Calculated properties

crystal	symmetry	case	functional	remark	result
wurtzite GaN	P6₃mc, No. 186	Fe-N pair (Fe_Ga–Nᵢ), charge -1, spin 3/2, about Cs symmetry, nucleus: N with 1 N at 1.39 Å, 2 Ga at 1.86 to 2.03 Å and 1 Fe at 1.91 Å, part of the defect, 1.91 Å from the atom with the most spin, mean of 2 alike	HSE06	-	¹⁴N isotropic hyperfine coupling constant 0.23 MHz; nitrogen-14 anisotropic hyperfine parameter (A∥ − a)/2 -3.00 MHz; ¹⁴N nuclear quadrupole coupling constant -3.68 MHz; η_EFG 0.73; net spin within the atom's Voronoi cell -0.137 electrons; l = 0 projected spin population in the atom's PAW sphere -0.002 electrons
2H-AlN	-	Ge-vacancy pair (Ge_Al–V_Al), charge +1, spin 3/2, about Cs symmetry, nucleus: N with 1 Ge at 1.81 Å and 2 Al at 1.85 Å, 3.41 Å from the atom with the most spin	r2SCAN on HSE06 geometries	in a test radical the isotropic part was over 25% off the all-electron value	¹⁴N isotropic hyperfine coupling constant 8.56 MHz; nitrogen-14 anisotropic hyperfine parameter (A∥ − a)/2 3.38 MHz
hexagonal BN	-	B-Si pair (B_N–Si_B), at the measured lattice, charge 0, spin 1/2, about Cs symmetry, nucleus: N with 3 B at 1.43 to 1.46 Å, 2.73 Å from the atom with the most spin, mean of 2 alike	HSE06	-	¹⁴N isotropic hyperfine coupling constant -0.06 MHz; nitrogen-14 anisotropic hyperfine parameter (A∥ − a)/2 0.82 MHz; ¹⁴N nuclear quadrupole coupling constant 0.48 MHz; η_EFG 0.57; net spin within the atom's Voronoi cell 0.015 electrons; net p-electron spin within the atom's projector augmented-wave sphere 0.010 electrons